First-principles data

Ga5As2Sb3 [R3m], (11-20) surface, 4.2 Å film | DFT (PBE) | electron affinity 3.69 eV
ScCuTe₂ [P3m1], (112̄0) surface plane, d_slab = 8.5 Å | RPBE | electron affinity 3.70 eV